According to TASK, an O vacancy with added 2 H near the interface of amorphous ZrO2 on amorphous Al2O3 (0.1 Å into the amorphous Al2O3 from interface 1) (remark: one site in one model; shallow levels aren't counted; the passivant doesn't stay bonded at the defect; includes a wider rearrangement of the stack) has an equilibrium charge state for E_F = E_VBM of a-ZrO2 of 4 e and an equilibrium charge state at E_F = E_C in a-ZrO2 of -1 e.